{"compound": "Ta4NbV3C4", "space_group": "Pm, no. 6", "method": "MACE-MPA-0 (machine-learned potential)", "mean atomic volume [Å3/atom]": 13}
{"compound": "SiSn", "space_group": "P3m1", "method": "DFT-LDA", "mean atomic volume [Å3/atom]": 26}
{"compound": "InAl2P3", "space_group": "P3m1, no. 156", "system": "biaxially strained by -3.6% in the (0001) plane", "method": "GGA-PBEsol", "mean atomic volume [Å3/atom]": 21}
{"compound": "CdZnTe2", "space_group": "P3m1, no. 156", "system": "biaxially strained by +2% in the (0001) plane", "method": "bond-order (force field)", "mean atomic volume [Å3/atom]": 32}
{"compound": "Sc2AlInN4", "space_group": "Cmmm, no. 65", "method": "PET-MAD-S 1.6 (machine-learned potential)", "mean atomic volume [Å3/atom]": 11}
{"compound": "TiNbN2", "space_group": "P4/mmm, no. 123", "system": "uniaxial strain ε = +0.8% along [001]", "method": "GGA-PBE", "mean atomic volume [Å3/atom]": 10}
{"compound": "Co3Cu", "space_group": "P4/mmm, no. 123", "method": "PET-OMat-S (machine-learned potential)", "mean atomic volume [Å3/atom]": 11}
{"compound": "Si5C3", "space_group": "P-43m, no. 215", "method": "r2SCAN meta-GGA", "mean atomic volume [Å3/atom]": 13}